Computed values

compound; symmetry; system; method; remark; energy per atom referenced to the Cm structure [meV per atom]
4H-SiC; P63mc; started as P63mc; DFT-PBE; doubtful: it includes the strain energy of another functional's geometry; -267.9